When Pt on Zr's site in amorphous Zr41Si11N48 (mean over sites) is calculated with RPBE on r2SCAN geometries (remark: not checked against measurements; a learned potential made the glass; some hops don't start from their lowest state; sites were chosen for an easy hop of the host's atom), the barrier to hop into a neighbouring Zr vacancy is 0.57 eV.